Simulation summary

| Crystal | Symmetry | Case | Method | Remark | Result |
|---|---|---|---|---|---|
| Mg-Sn co-doped wurtzite AlN with 8.33% Mg and 8.33% Sn on the cation sites | - | σ = 0, single SQS configuration, Al40Mg4Sn4N48 | r2SCAN+rVV10 | - | mean Bader charge on Al atoms 2.50 e; mean Bader charge on Mg atoms 1.69 e; mean Bader charge on Sn atoms 2.04 e; mean Bader charge on N atoms -2.39 e |
| Si(110) surface with all other sites capped by H | - | band of the bend of H bonded to two Si (one mode per cell) at the reacting site after the step SiH3* → SiH* + H2(g) (at two bonded surface atoms (Si-SiH3 and Si-H)), A_cell = 1.3 nm² | r2SCAN+rVV10 | the product may have lower forms | harm. freq. 684 cm-1; harmonic frequency with H replaced by D 495 cm-1 |
| La11Ni4In9 | #65 | at the r2SCAN equilibrium geometry, lattice constants ordered c < a < b | PBEsol | - | Fermi velocity averaged over the Fermi surface 2.77 ×10⁵ m/s |
| GaN in the flat-layer P6_3/mmc-type hexagonal structure (planarity imposed), 8.33% of cation sites occupied by Gd | - | in-plane cell vectors of the wurtzite phase's (0001) plane scaled by -2% biaxial strain, one special quasi-random Ga44Gd4N48 cell | PBEsol | not checked against measurements | relative energy (wurtzite film = 0) 559.6 meV per formula unit |
| cyclo[C(CHCH)CCHCHCH]* + O* → cyclo[C(CCH)CCHCHCH]* + OH* on Ir(211) | - | - | r2SCAN+rVV10//rev-vdW-DF2 | the same calculation in rev-vdW-DF2 missed its lab check | reaction barrier referenced to the separately adsorbed reactants 2.40 eV |
| La-doped wurtzite AlN with La on 33.3% of cation sites | - | (0001) film, +2% biaxial strain, one Al32La16N48 SQS | PBEsol | the same calculation in r2SCAN+rVV10 missed its lab check | high-frequency dielectric constant perpendicular to the c axis 6.66; ε∞,∥ 6.59 |
| single Sr atom on suspended single-layer 1H-TaS2 with one V_S in the top face | - | adsorbed from below | rev-vdW-DF2 | - | QB(Sr) 1.54 e; local magnetic moment on the Sr atom from Hirshfeld partitioning 0.00 μB; net spin moment 0 μB; d_min(Sr–S) 2.83 Å; d_min(Sr–Ta) 3.59 Å |
| gaseous Si(OH)3 | - | - | ωB97M-V//PBE0-D3(BJ) | - | ground-state multiplicity 2 |
| InP (F-43m) with Bi on 1.56% of the P sites (3.1×10²⁰ cm⁻³) | - | periodic array of neutral dopants, at the undoped r2SCAN+rVV10 lattice, no spin-orbit coupling | TASK on r2SCAN geometries | the same calculation in HSE06 missed its lab check | calculated doped-minus-undoped band gap difference using the host-like band edges -0.087 eV |
| bare TiN(100) versus amorphous SiO2 with 4.1 OH per nm² | - | initial uptake of (benzene)(1,3-cyclohexadiene)ruthenium after the inhibitor acetylacetone (enol) (100 Pa; a layer with a one-molecule gap in each cell wherever it stays), precursor at 10 Pa | transition-state theory on optB88-vdW//r2SCAN+rVV10 (no better than guessing on published processes) | r2SCAN+rVV10 missed its lab check on sticking probabilities; first steps on ideal surfaces, not a film's selectivity; one patch of a glass that a learned potential made; the limits are for a further step that takes 1 s or no time; the slab has a lower form; this approach missed its lab check on selectivity; uptake on SiO2 may be too low; uptake on TiN(100) is rough | lower bound on log₁₀(r_TiN(100)/r_SiO2) at 150 °C -20.1; lower bound on log₁₀(r_TiN(100)/r_SiO2) at 250 °C -18.9; lower bound on log₁₀(r_TiN(100)/r_SiO2) at 350 °C -17.8; upper limit of log10 of the uptake rate on TiN(100) over that on SiO2 at 150 °C -13.7; upper limit of log10 of the uptake rate on TiN(100) over that on SiO2 at 250 °C -8.4; upper limit of log10 of the uptake rate on TiN(100) over that on SiO2 at 350 °C -4.8 |
| B1 magnesium oxide | - | nearest-neighbor H_i–H_i pair, charge +1, spin 1/2, about D2h symmetry, nucleus: O with 6 Mg at 2.09 to 2.11 Å, 2.75 Å from the atom with the most spin, mean of 2 alike | r2SCAN on HSE06 geometries | this charge is never the stable one; in a test radical the isotropic part was over 25% off the all-electron value | isotropic ¹⁷O HFCC -9.25 MHz; ¹⁷O axial hyperfine parameter b with A∥ = a + 2b -1.77 MHz |
| V_O in Ru(0001)/a-Al2O3/Ru(0001) | - | in the a-Al2O3 dielectric, 3.6 Å from the terminating plane of the electrode at interface 2, first shell of 3 Al, density per area 10.5×10¹³ cm⁻² | LAK | one site in one model; not checked against measurements | E_f at the electrode's EF (O2 molecule reference) 6.55 eV; energy cost of moving oxygen from this site to an interstitial site deep in the electrode (negative when favourable) 7.57 eV; E(O moved to nearer interface) − E(O at this site) 3.42 eV |